We ran DFT (PBEsol) on Si3Ge7C2 in Cm and found that its density of states within about 0.4 eV of the Fermi energy is 0.123 states/eV per atom.
When the titanium niobium nitride Ti5Nb2N7 in C2/m (C2/m atomic arrangement with 33% mixed pairs) is calculated with DFT (PBE), the density of states within about 0.4 eV of the Fermi energy is 0.428 states/eV per atom and the energy measured from that of the C2/m ordering with an unlike-pair fraction of 48% is 1.125 meV atom⁻¹.
When Ti3C2Ta in P63/mmc is calculated with WC, the density of states within about 0.4 eV of the Fermi energy is 0.616 states/eV per atom.
We ran DFT (PBEsol) on NiFe2 in C2/m and found that its density of states within about 0.4 eV of the Fermi energy is 1.347 states/eV per atom and its largest on-site spin moment is 1.601 μ_B.
We ran revTPSS on Be12V intermetallic in I4/mmm (ε_biax = +1% in the (001) plane) and found that its density of states within about 0.4 eV of the Fermi energy is 0.219 states/eV per atom, its spin polarization around the Fermi energy is 0.42 % and its largest on-site spin moment is 0.479 μ_B.
When Pd6Si2Ge in P-6 is calculated with DFT (PBE), the density of states within about 0.4 eV of the Fermi energy is 0.210 states/eV per atom.
We ran rSCAN on Nb4AsP3 in Pmm2 and found that its density of states within about 0.4 eV of the Fermi energy is 0.223 states/eV per atom.
When Au2CuSn3 in P63/mmc (-2.25% biaxial strain in the (0001) plane, other dimensions held) is calculated with DFT (PBE), the density of states within about 0.4 eV of the Fermi energy is 0.327 states/eV per atom.
We ran WC on MnFe2Ni9 in P-3m1 (-0.75% biaxial strain in the (0001) plane) and found that its density of states within about 0.4 eV of the Fermi energy is 0.836 states/eV per atom, its spin polarization around the Fermi energy is -31.22 % and its largest on-site spin moment is 3.064 μ_B.
When Sn6Pb5Si in P1 is calculated with r²SCAN+SOC, the density of states within about 0.4 eV of the Fermi energy is 0.156 states/eV per atom.
When the ruthenium cobalt nickel silicide Ru2CoNiSi8 in R3m is calculated with DFT (PBEsol), the density of states within about 0.4 eV of the Fermi energy is 0.361 states/eV per atom.
When the tungsten hafnium sulfide WHfS4 in P-3m1 (lattice fixed to that of WMoS4) is calculated with r²SCAN+D3(BJ), the density of states within about 0.4 eV of the Fermi energy is 0.112 states/eV per atom.
When WMoB4 in P-3m1 (P-3m1 order with 0% unlike pairs) is calculated with SCAN, the density of states within about 0.4 eV of the Fermi energy is 0.268 states/eV per atom.
When Cd3Zn3S5Se in Pmm2 is calculated with r²SCAN+SOC (remark: doubtful), the density of states within about 0.4 eV of the Fermi energy is 0.050 states/eV per atom.
We ran DFT (PBE) on Hf7ZrC8 in C2/m (at 2.5 GPa) and found that its density of states within about 0.4 eV of the Fermi energy is 0.142 states/eV per atom.
We ran DFT (PBE) on Zr3VTi4Si8 in Pmm2 and found that its density of states within about 0.4 eV of the Fermi energy is 0.582 states/eV per atom.
When HfZrNbN3 in P-3m1 (P-3m1 order with 0% unlike pairs) is calculated with DFT (PBE), the density of states within about 0.4 eV of the Fermi energy is 0.396 states/eV per atom and the energy relative to the P3m1 ordering is 13.73 meV atom⁻¹.
When PbSiGe2 in P3m1 is calculated with r2SCAN meta-GGA, the density of states within about 0.4 eV of the Fermi energy is 0.139 states/eV per atom.
When the molybdenum rhenium sulfide Mo3ReS8 in Pmm2 (ε_biax = -1% in the (010) plane) is calculated with rev-vdW-DF2, the density of states within about 0.4 eV of the Fermi energy is 0.244 states/eV per atom, the ΔE vs. the undeformed cell is 2.688 meV atom⁻¹ and the mean in-plane stress (negative in compression) is -2.333 GPa.
When ZrNb4VN6 in P3m1 is calculated with DFT-LDA, the density of states within about 0.4 eV of the Fermi energy is 0.540 states/eV per atom.
When the nickel ruthenium silicide NiRu3Si8 in Pm-3m is calculated with DFT (PBEsol), the density of states within about 0.4 eV of the Fermi energy is 0.472 states/eV per atom.
We ran DFT-LDA on MoReS4 in P-3m1 and found that its density of states within about 0.4 eV of the Fermi energy is 0.447 states/eV per atom.
We ran optB88-vdW on the potassium ruthenium sulfide KRu2S6 in Fd-3m (at a pressure of 8 GPa) and found that its density of states within about 0.4 eV of the Fermi energy is 0.818 states/eV per atom.
When the ruthenium vanadium tantalum oxide RuV4TaO12 in Cmmm is calculated with r2SCAN meta-GGA (remark: doubtful), the density of states within about 0.4 eV of the Fermi energy is 0.296 states/eV per atom, the spin polarization around the Fermi energy is 96.62 % and the largest on-site spin moment is 1.221 μ_B.